First-principles data

ordered CuCd0.5Zn1.5GaS4 (space group No. 1) by r²SCAN -> V/N 19.7 Å3/atom
AgMg2GaS4 (space group No. 121), temperature: 600, carriers: holes, doping: 19 by r²SCAN -> p-type power factor anisotropy at 600 K (AMSET, best-axis peak over worst-axis value at the same doping) 3.1, ZT_max (p-type, T = 600 K, κph assumed) 0.23, deformation potential E_def of the valence band 0.8 eV, ε∞ (AMSET input) 4.8, ε_static as supplied to AMSET 7.3, effective polar-optical-phonon (POP) energy 45 meV
ordered Ga0.25Al0.75As (space group No. 215) by HSE -> aa component of the lattice thermal conductivity tensor at 300 K (phonon Boltzmann equation, DFT-HSE06) 48.89 W/(m·K), κ_lat along the b axis at 300 K from the phonon Boltzmann equation in HSE06 48.89 W/(m·K), κL,c (300 K, BTE, HSE06) 48.89 W/(m·K), Λ at κ_cum/κL = 0.5 (HSE06 phonon BTE, 300 K) 349.7 nm, isotopically pure mean κL at 300 K (HSE06, BTE) 49.62 W/(m·K), 4-phonon scattering normalised by total scattering for heat-transporting modes at 300 K (phonon Boltzmann equation, HSE06 hybrid DFT) 11.1 %
GdAuTe2(001) slab (space group No. 113) by r²SCAN -> ionization potential (IP) 5.03 eV
Li2ZrN2 (space group P-3m1) by HSE -> lattice contribution to the thermal conductivity at 300 K, maximum over all directions (Boltzmann transport, HSE06) 16.95 W/(m·K)
GaSn2Sb (space group No. 122) by Boltzmann equation in r²SCAN+rVV10 -> relative coherence contribution to the lattice thermal conductivity at 300 K (BTE, r2SCAN) 1.23 %, average phonon linewidth-to-frequency ratio at 300 K from the Boltzmann transport equation with r2SCAN 0.91 %
Bi4SeS2(0001) slab (space group No. 166) by r²SCAN+D4 -> surface formation energy 0.17 J m⁻²
Lu2O2S(0001) slab (space group No. 164) by r²SCAN -> surface formation energy 1.12 J m⁻²
IrTe6Br3 (space group R-3c) by AMSET without the carriers' screening of phonons (r²SCAN's bands fitted to HSE06's, with spin-orbit coupling) -> relative contribution of polar optical phonons to hole scattering in the pure crystal at 600 K 95 %, p-type power factor anisotropy at 600 K (AMSET, best-axis peak over worst-axis value at the same doping) 1.4, doping-optimised p-type AMSET power factor along the most favourable axis at 600 K 6.9 μW/(cm K²), electrical conductivity σ computed with AMSET for 10¹⁹ cm⁻³ hole doping at 600 K 12 S/cm, hole mobility at p = 10¹⁹ cm⁻³ and 600 K (AMSET) 8 cm² V⁻¹ s⁻¹
Rb5AuI4 (space group No. 139), temperature: 300, bands: hse06, carriers: holes, doping: 19 by strained cells' levels (r²SCAN, without spin-orbit coupling) -> deformation potential E_def of the valence band 1.1 eV
β-CrPO4 (space group Cmcm) by LDA+U, by the generalised Bloch theorem -> spin-spiral stabilisation energy relative to the most stable collinear order (generalised Bloch theorem) 0.3 meV per magnetic atom
SrCaGa4O8 (space group P21) by r²SCAN -> high-frequency dielectric constant 3.22, frequency of the lowest-lying optic mode at the zone centre 76 cm-1, highest phonon frequency at Γ with the non-analytical term correction 795 cm-1, average frequency ω_avg of the polar lattice vibrations 146 cm-1